First-principles data

At the HISS level, interstitial H near the a-La<sub>2</sub>O<sub>3</sub>/a-HfO<sub>2</sub> interface (0.1 Å into the amorphous La2O3 from interface 1, bonded to 1 O at charge +1, bonded to 1 Hf + 2 La at charge -1) (remark: one site in one model; a metastable level in HSE06; the H stays a proton, with its electrons on the stack's own atoms; the same calculation in HSE06 missed its lab check) shows a defect level (+1/0) above E<sub>V</sub> of a-La<sub>2</sub>O<sub>3</sub> of 4.78 eV and a defect level (0/-1) above E<sub>V</sub> of a-La<sub>2</sub>O<sub>3</sub> of 2.40 eV.
At the HSE06 level, an O vacancy with added H near the interface of amorphous La2O3 on amorphous SiO2 (0.3 Å into the amorphous SiO2 from interface 1) (remark: one site in one model; the passivant doesn't stay bonded at the defect; includes a wider rearrangement of the stack; an unsure charge correction; its depth differs with its charge; this method missed its lab check) shows a defect level (+3/+1) above E<sub>V</sub> of a-La<sub>2</sub>O<sub>3</sub> of 1.61 eV.